PET-OMat-S (machine-learned potential) gives a neutral Zn vacancy (VZn) (site 1 of 3) in HgZnSTe [P3m1] (36-atom supercell, elemental reference states) an E_f of 2.13 eV.
r2SCAN+rVV10 predicts that a neutral Rh vacancy (VRh) in RhPdNi2Ge2 [P4mm] (24-atom supercell, elemental reference states) has an E_f of 1.30 eV.
MACE-MPA-0 (machine-learned potential) predicts that a neutral Sc vacancy (next to 12 Fe, 3 Mg and 1 Sc) in MgSc3Fe8 [R3m] (36-atom cell, from the pure elements) has an E_f of 3.39 eV.
r2SCAN+SOC gives neutral antisite Ge on the Y sublattice (GeY) in YGe [C2/c] (in the germanium-rich limit, using a cell of 32 atoms) (remark: doubtful: it includes the strain energy of another functional's geometry) an E_f of 1.20 eV.
r2SCAN+SOC predicts that a neutral Au vacancy (VAu) (site 1 of 3) in Sr2Au4Ge3As [P-4m2] (30-atom supercell, elemental reference states) has an E_f of 0.89 eV.
rVV10 predicts that a neutral Zr vacancy (next to 6 S) in Zr3S4Se2 [P-3m1] (36-atom cell, from the pure elements) (remark: doubtful) has an E_f of 8.62 eV.
DFT (r2SCAN) gives a neutral Te self-interstitial (Te_i) in HgZn4S3Te2 [Cm] (30-atom supercell, elemental reference states) an E_f of 2.77 eV.
DFT (r2SCAN) predicts that a neutral Ag self-interstitial (Ag_i) in Ag9ZnIn2 [P4/mmm] (24-atom supercell, elemental reference states) has an E_f of 2.94 eV.
PET-OMat-S (machine-learned potential) predicts that neutral antisite vanadium on the Mo sublattice in MoVS2Se2 [P-6m2] (24-atom supercell, elemental reference states) (remark: doubtful: it includes the strain energy of another functional's geometry) has an E_f of -0.06 eV.
DFT (PBEsol) predicts that neutral antisite Pt on the Pd sublattice (PtPd) in Y3PtPd2Sn3 [P31m] (27-atom supercell, elemental reference states) has an E_f of -0.49 eV.
PET-MAD-S 1.6+D3(BJ) (machine-learned potential) predicts that a neutral Zn vacancy (VZn) (next to 3 S and 1 Te) in CdZn2S2Te [P3m1] (24-atom supercell, elemental reference states) has an E_f of 2.96 eV.
optPBE-vdW gives a neutral O self-interstitial (O_i) in AlSeO4F [P-1] (28-atom supercell, elemental reference states) (remark: doubtful: it includes the strain energy of another functional's geometry) an E_f of 2.47 eV.